Computed values

Calculations on a Cl atom (bonded to Mg of the surface) of the adsorbed product of the step TiCl4 → TiCl3* + Cl* on clean (100)-oriented MgO surface (coverage 0.71 per nm²) with r2SCAN ΔSCF on r2SCAN+rVV10 geometries (remark: its lab check passed, but had no case like this; the product may have lower forms) yield a core-level Cl 2p3/2 binding energy (from the vacuum level of the adsorbate-free surface, calibrated to one measured line) of 200.86 eV.

Calculations on CH2OH on Ir(111) in the presence of preadsorbed acac (1.9 ligands/nm²) (1.61 nm² cell, acac: acetylacetonate) with rev-vdW-DF2 yield a shortest bond from adsorbate C to surface Ir of 2.10 Å, a shortest bond from adsorbate O to surface Ir of 2.19 Å, a C-H bond length within the adsorbate of 1.10 Å, a C-O bond length within the adsorbate of 1.47 Å and a O-H bond length within the adsorbate of 1.01 Å.

Calculations on Zr diffusion within the Σ5 symmetric tilt grain boundary with (310) boundary plane and [001] tilt axis in fcc Rh with r2SCAN (remark: this method missed its lab check) yield an energy of the substitutional Zr above the most stable state of Zr there of 0.00 eV and an energy of the Zr interstitial or interstitialcy above the most stable state of Zr there of 0.87 eV.

With PBEsol, we obtain for one Ti adatom on the Al(111) surface biaxially compressed by 1.5% (remark: not checked against measurements) a hopping diffusion barrier in the easiest direction of 0.098 eV.

With ωB97M-V/SMD//B3LYP-D4, we obtain for H3PO4-mediated Si–Ge bond hydrolysis in Si(OH)3–GeH3 (SiGe cluster model) in water (3 further explicit waters, etchant at 1 mol/L, associative path) (remark: this method missed its lab check; ωB97M-V's barriers for Ge and SiGe are far above those from measured etch rates) a gas-phase electronic part of the Gibbs energy barrier at 25 °C of -3.4 kJ/mol, a continuum solvation part of the Gibbs energy barrier at 25 °C of 30.1 kJ/mol, a zero-point part of the Gibbs energy barrier at 25 °C of 5.5 kJ/mol, a thermal enthalpy part of the Gibbs energy barrier at 25 °C of -3.1 kJ/mol and an entropic (-TΔS) part of the Gibbs energy barrier at 25 °C of 60.6 kJ/mol.

Calculations on the reaction Al-O + NH3 → Al-NH2 + H-O of one molecule with one Al-O bond in amorphous-phase Al3O3N (at one 1.98 Å bond picked for a low transition state, with the attacked Al bonded to 4 O and 1 N, and the leaving O to 3 Al at angles of 89° and 138° to the bond) with r2SCAN on r2SCAN+rVV10 geometries (remark: barely checked against measurements; a learned potential made the glass; other bonds change too; probably about 0.2 eV too low, to judge by coupled cluster on molecules; the search is unsure in glasses with a metal; the attacked bond doesn't fully break; a higher saddle may lie on the way) yield a transition-state energy (relative to the free gas and the empty glass) of 1.28 eV.

With r2SCAN molecular dynamics, we obtain for one impact of a neutral 15 eV Ar atom on monolayer of WSe2 (incident along the normal, on a line that passes 0.51 Å from Se at the top and 1.48 Å from W 1.7 Å below the top, slab at 0 K) (remark: one trajectory, not a mean) a greatest depth of the Ar (below the host's highest atom, negative above it) of -1.42 Å, a closest approach of the projectile to any Se atom of 1.78 Å, a greatest recoil energy of any of the slab's Se atoms of 6.15 eV and a greatest recoil energy of any of the slab's W atoms of 3.14 eV.

With r2SCAN with half a core hole, we obtain for an O atom (neighbours In at 2.03 Å (which has 4 O), In at 2.11 Å (5 O), In at 2.13 Å (6 O); 3.08 Å from the defect) at an O vacancy (charge +2; the missing O was bonded to 2 In and 1 Ga; nearest metals Ga at 2.0 Å, In at 2.5 Å, In at 3.0 Å, In at 3.2 Å and Ga at 3.4 Å) in amorphous In-Ga oxide (In:Ga = 3:1) (remark: such values missed their lab check; a learned potential made the glass; includes a lasting rearrangement of the glass) a shift of the onset of the O K-edge absorption (relative to the same atom without the defect) of -0.78 eV and a shift of the centroid of the O K-edge absorption (relative to the same atom without the defect) of -0.02 eV.

Calculations on the surface reaction CH3N(CH2)CH2CH2N_ads → CH2N(CH2)CH2CH2N_ads + H_ads on CoSi2(110), Co/Si termination with harmonic transition-state theory on rev-vdW-DF2 (remark: this method missed its lab check on barriers) yield a log10 of the forward rate constant in s⁻¹ (200 °C) of 2.9, a log10 of the forward rate constant in s⁻¹ (300 °C) of 4.6, a log10 of the forward rate constant in s⁻¹ (400 °C) of 5.8 and a log10 of the backward rate constant in s⁻¹ (300 °C, per site at unit coverages) of 6.6.

Calculations on the reaction SiI2CH3* → SiICH3* + I* on Sc/Si-terminated ScSi(010) (axes c < a < b) with RPBE//rev-vdW-DF2 (remark: further bonds break past the saddle; the top lies below the separated reactants or products) yield an activation barrier from the adsorbed reactant of 0.04 eV.

With PBEsol with a finer k-mesh on r2SCAN+rVV10 geometries, we obtain for an orthorhombic (Pca2_1) Hf0.5Zr0.5O2(001) ferroelectric capacitor with N-terminated TiN(111) electrodes at zero bias (8 cation planes thick, ordered alloy, rock-salt TiN strained to fit the film, abrupt single-domain model, polarization counted from cubic fluorite, with 1 O added for each outermost cation at its top interface, polarized away from the top interface) (remark: the same calculation in HSE06 missed its lab check; an electrode reconstructed; sensitive to spin) an electron barrier (interface that the polarization points away from) of 3.38 eV, an electron barrier (interface that the polarization points toward) of 3.93 eV, a hole barrier (interface that the polarization points away from) of 0.69 eV and a hole barrier (interface that the polarization points toward) of 0.14 eV.

With rev-vdW-DF2, we obtain for the band of the O-H stretch of hydrogen-bonded OH bonded to two Al (one mode per cell) at the reacting site before the step Ru(chd)(CO)3 → Ru(chd)(CO)2* + CO (chd = 1,3-cyclohexadiene) on surface-hydroxylated α-Al2O3(0001) with bridge-bonded OH at an areal density of 15.3 nm⁻² (1.4 nm² cell) a mean length of the stretching bonds of 0.986 Å.

Calculations on interstitial O in amorphous In-Ga oxide (In:Ga = 1:5) (at a site where it rests at charge 0 as a peroxide ion, with O bonded to Ga at 1.97 Å, Ga at 2.01 Å, and O bonded to Ga at 1.92 Å, Ga at 2.02 Å) with HSE06 (relaxed in HSE06) (remark: a learned potential made the glass; not checked against measurements, and a related check on crystals missed; one site in one model; includes a lasting rearrangement of the glass; a lower form of another sort isn't counted) yield an effective correlation energy U of -1.53 eV.

Calculations on the antipolar Pbca phase of ZrO2 with Al substituted on 12.5% of the cation sites and 3.12% of the O sites vacant for charge compensation (clamped to the polar phase's (111) plane at +2% biaxial strain, in its own lowest orientation, one quasi-random Zr28Al4O62 cell) with r2SCAN+rVV10 (remark: the antipolar phase is strongly distorted) yield a mean Bader charge of Al of 2.58 e, a mean Bader charge of Zr of 2.69 e and a mean Bader charge of O of -1.38 e.

With transition-state theory on rev-vdW-DF2 with r2SCAN+rVV10's prefactor, we obtain for an isolated Ti atom adsorbed on 1L-MoS2 at +3% biaxial strain (remark: the same calculation in r2SCAN+rVV10 missed its lab check on barriers; assumes that the spin changes freely along the path; functionals disagree on its spin) a rate per path of hopping in the easiest direction (25 °C) of 0.15 s⁻¹, a rate per path of hopping in the easiest direction (100 °C) of 77 s⁻¹, a rate per path of hopping in the easiest direction (250 °C) of 95000 s⁻¹ and a rate per path of hopping in the easiest direction (400 °C) of 4.9e+06 s⁻¹.

With rev-vdW-DF2//r2SCAN+rVV10, we obtain for the ligand transfer F* + BCl3 → Cl* + BFCl2, which hands Cl to a top Sc atom (originally bonded to 5 F; already with 1 Cl in place of as many F) on ScF3(100), fivefold site (1.62 nm² cell) (remark: r2SCAN+rVV10 missed its lab check on barriers; a higher saddle may lie on the way; a lower path may exist; other bonds change too; the barrier may be largely the molecule's release from another site; the saddle covers only part of the step; the saddle may be that of another motion) an activation barrier (from the adsorbed state) of 0.84 eV, a transition-state energy (relative to the separated reactants) of -0.23 eV and a reverse barrier (from an intermediate) of 0.68 eV.

With r2SCAN-D4//ωB97X-D3(BJ), we obtain for the reactant complex of the gas-phase abstraction Ir(cod)Cp + H → Ir(cyclo[CH2CH2CHCHCH2CHCHCH])Cp + H2 (doublet; cod: 1,5-cyclooctadiene) (remark: not checked against measurements) an enthalpy at 298 K relative to the separated reactants of -63.9 kJ/mol.

With r2SCAN-D4/SMD//B3LYP-D4 with no outer waters, we obtain for the aqueous-phase process [Sc(SO4)(H2O)5]⁺ + SO4²⁻ → [Sc(SO4)2(H2O)4]⁻ + H2O (ligand, in any protonation state: sulfate) (remark: the same calculation in ωB97M-V/SMD missed its lab check; the method's mean absolute error on like measurements is 10.1 log units) a log10 of the binding constant at 25 °C of 13.2.

With RPBE, we obtain for an isolated Co adatom on Co(0001) with 0.25 ML of Cr substituted into the surface layer (remark: the added element's arrangement is assumed) a distance to the nearest Co atom (at its lowest site) of 2.29 Å, a height above the clean surface's outermost atom (at its lowest site) of 1.54 Å, a Bader charge (at its lowest site) of 0.01 e and a magnitude of its Hirshfeld spin moment (at its lowest site) of 2.10 μB.

Calculations on silver replacing silicon (AgSi) in beta-Si3N4 (charge +1, spin 2, about Cs symmetry, nucleus: N with 2 Si at 1.76 Å and 1 Ag at 2.03 Å, with the most spin) with r2SCAN on HSE06 geometries (remark: the ground state is unsure) yield a quadrupole coupling eQVzz/h of ¹⁴N of 1.92 MHz and a net spin on the atom (in its Voronoi cell) of 0.860 electrons.

Calculations on Ru on C's site in C (Fd-3m) (charge -1, spin 1/2, about C3v symmetry, nucleus: Ru with 12 C at 1.81 to 2.58 Å, part of the defect and with the most spin) with DD-PBE0 on HSE06 geometries (remark: transition-metal guests' couplings missed their lab check; the orbital term is left out, and may be large) yield an isotropic ¹⁰¹Ru hyperfine coupling a of -9.08 MHz and an axial ¹⁰¹Ru hyperfine coupling b (A∥ = a + 2b) of -48.8 MHz.

With PBEsol, we obtain for the band of the Ge-H stretch of GeH bonded to three Si (one mode per cell) at the reacting site after the step H2O(g) → OH* + H* (at the two atoms of one dimer (bare Si and bare Ge)) on otherwise H-covered Si(001)-2×1 (2.4 nm² cell) (remark: the product may have lower forms) a mean length of the stretching bonds of 1.545 Å.

With r2SCAN, we obtain for interstitial Be at the In core of the 30° Shockley partial in InP (F-43m) (Burgers vector 1/6⟨112⟩, line along ⟨110⟩, glide plane (111), core structure: glide set, with its core atoms paired along the line, one defect per 16.7 Å of line) (remark: this method missed its lab check in Si; the core shifts or is rebuilt, so it depends on the defects' spacing; includes the potential of a charged line, which depends on the cell) a binding energy to the dislocation (positive if they attract, charge +2) of 1.11 eV.

Calculations on V_O near the a-La2O3/a-SiO2 interface (2.4 Å into the amorphous La2O3 from interface 1, total charge 0, reaction: the O vacancy + H2 → 2 H on its cations) with HSE06 (remark: one path at one site in one model; a lower spin state wasn't relaxed; not checked against measurements) yield an energy of the final state relative to the neutral site alone and H2 in the gas of -1.48 eV.

With r2SCAN+rVV10, we obtain for (Li, Hf) co-doped layered hexagonal AlN with 12.5% Li and 25% Hf on the cation sites, layers held flat (stress-free, one quasi-random Al30Hf12Li6N48 cell) a volume per cation site of 21.94 Å³ and a c/a ratio of 1.241.

Calculations on an isolated slab with 6 metal-atom layers built from bulk P42/nmc ZrO2 in the (101) orientation (indexed on a 3.6 × 3.6 × 5.2 Å cell, with 2 H2O taken up on each face, doped with 1 Si for Zr per 45 Å² cell, dopants in the outermost cation layer) with LDA on r2SCAN+rVV10 geometries (remark: not checked against measurements; sensitive to the arrangement of H) yield a change on doping in the vacuum-level step (face near the dopants minus far face) of 0.07 eV.

With r2SCAN+rVV10, we obtain for a free-standing (11-20) film of hexagonal La2O3, space group P-3m1, 8 cation layers thick (indexed on a 3.9 × 3.9 × 6.1 Å cell, with 2 HF taken up on each face per 41 Å² cell) (remark: not checked against measurements) a polar displacement of the cations relative to the anions in the film's middle (in-plane magnitude) of 0.067 Å and a polar displacement of the cations relative to the anions in the film's middle (out-of-plane magnitude) of 0.000 Å.

With transition-state theory with Eckart tunneling on ωB97M-V//ωB97X-D3(BJ), we obtain for the gas-phase reaction HfCpCl3 + cyclo[CH2SiH2CH2SiH2] → Hf(CH2SiH2CH2SiH2(cyclo[CHCHCHCHCH]))Cl3 (second reactant: a molecular model of a carbosilane ring of two Si; surface modeled: a low-k organosilicate) (remark: not checked against measurements; another of the model's groups binds in the highest saddle, which may lie too low) a log10 of the reaction probability per collision (100 °C, high-pressure limit) of -35.8, a log10 of the reaction probability per collision (200 °C, high-pressure limit) of -29.7, a log10 of the reaction probability per collision (300 °C, high-pressure limit) of -25.7 and a log10 of the reaction probability per collision (400 °C, high-pressure limit) of -22.8.

With r2SCAN on r2SCAN+rVV10 geometries, we obtain for a Cl atom (bonded to Hf, and to 3 Ta of the surface; one of 2 alike) of intact adsorbed HfCl4 on uncovered (110) face of tantalum (coverage 0.81 per nm²) (remark: partly dissociated, with a bond stretched by over 18%) a Bader charge of Cl (ground state) of -0.77 e, a Bader charge of Cl (with the core hole, counting its charge) of -0.21 e and an adsorbate's gain of Bader electrons with the core hole (which overstates the charge transfer) of 0.55.

With r2SCAN+rVV10, we obtain for the etch step H(g) → H (on the site's neighbour Ge), with the surface's Ge-Ge parted (the first reaction of H• near the Si-Ge back bond of (*Ge)(*GeF)(*Si)SiF) on fluorine-passivated Si0.5Ge0.5(100)-2×1 surface with a single F bonded to every dimer atom (near the site: one Ge that starts bonded to Si at 2.39, Ge at 2.44, Ge at 2.44 and Ge at 2.45 Å, 1.22 nm² cell) (remark: this method missed its lab check on barriers; another bond may react more easily; no saddle was found; one random arrangement of the alloy; semilocal DFT tends to lower or remove radicals' barriers) an activation barrier (from the start of the path) of 0.00 eV.

With HSE06 on r2SCAN geometries, we obtain for an O atom (bonded to 2 In and 1 Ga; 3.12 Å from the defect) at an O vacancy (charge 0; the missing O was bonded to 1 In and 2 Ga; nearest metals Ga at 1.5 Å, Ga at 1.7 Å, In at 2.3 Å, In at 3.5 Å and In at 3.6 Å) in amorphous In-Ga-O with In:Ga = 1:1 (remark: such values missed their lab check; a learned potential made the glass) a quadrupole coupling C_Q of ¹⁷O of 3.12 MHz.

Calculations on H on O's site in wurtzite ZnO (P63mc) (charge +1) with HSE06 (partly with r2SCAN force constants) + T-matrix (remark: not checked against measurements; the defect's scattering is probably a little low; a charged defect's resonance can depend on the cell's size; rough, as an atom is too loosely held to be harmonic) yield a lowest resonant phonon-scattering frequency (sharp or broad, from the scattering phase shifts) of 1.1 THz.